MACE-MPA-0 (machine-learned potential) predicts that In₃Al₃P₅Sb (space group P3m1) (under biaxial strain of -1.5% in the (10-10) plane) has a total energy per atom referenced to zero strain of 4.323 meV/atom and an average in-plane stress (tensile positive) of -1.886 GPa.

PBEsol gives TaPt6Ge (space group P4/mmm) a minimum optical phonon frequency ω_min at the Γ point (imaginary modes negative) of 49.53 1/cm.

PBEsol gives MnFe6Ni7 (space group P4/mmm) a density of electronic states g(E) within roughly 0.4 eV on either side of the Fermi level of 0.956 states/eV per atom, a spin polarization near the Fermi level of -6.07 % and a max. atomic spin moment ms of 2.486 μ_B.

PBEsol predicts that Pt2NiCu2Al5 (space group Cm) has a cell volume per atom of 14.2 A^3/atom.

r²SCAN predicts that BeZn₃Se₄ (space group P-43m) ([001] axis strained uniaxially by +1.5%) has an electron band mass of 0.16 mₑ.

HSE06+D3 gives In₄Ga₂Se₅S (space group P3m1) (P = 8 GPa) a cell volume per atom of 23.2 A^3/atom.

PET-OMat-S (machine-learned potential) predicts that InGe₂Te₃ (space group Immm) (under biaxial strain of +1.5% in the (001) plane) has a total energy per atom referenced to zero strain of 3.395 meV/atom and an average in-plane stress (tensile positive) of 1.277 GPa.

optB88-vdW predicts that Pt₂Ga (space group P6₃/mmc) has a density of electronic states g(E) within roughly 0.2 eV on either side of the Fermi level of 0.287 states/eV per atom.

HSE06 predicts that Mn₂FeCoC₄ (space group I-4) (-3.6% strain along [001], no Poisson relaxation) has a density of electronic states g(E) within roughly 0.2 eV on either side of the Fermi level of 0.256 states/eV per atom, a spin polarization near the Fermi level of 12.68 % and a max. atomic spin moment ms of 2.659 μ_B.

MACE-MPA-0+D3(BJ) (machine-learned potential) predicts that Mg₇MnO₈ (space group P4/mmm) ([110] axis strained uniaxially by -1%) has a total energy per atom referenced to zero strain of 0.805 meV/atom and a uniaxial tensile stress (negative in compression) of -2.697 GPa.

MACE-MPA-0 (machine-learned potential) gives Ca2Rh2Zn (space group Immm) a bulk modulus of 63 GPa.

rev-vdW-DF2 predicts that SnGe₃Se₂Te₂ (space group R3m) ([1-100] axis strained uniaxially by -2.25%) has a cell volume per atom of 26.3 A^3/atom.

mBEEF gives Fe₄Ti₃Si (space group Im-3m) (P = 15 GPa) a cell volume per atom of 11.2 A^3/atom.

MACE-MPA-0 (machine-learned potential) predicts that Ag3AuHg2O8 (space group P-1) has a formation energy of -0.22 eV/atom.

r²SCAN gives MnNi5Cu2 (space group I4/mmm) a magnetization M of 0.79 μ_B/atom.

r²SCAN predicts that Zr₂PdCu (space group P4/mmm) ([110] axis strained uniaxially by +2%) has a cell volume per atom of 18.0 A^3/atom.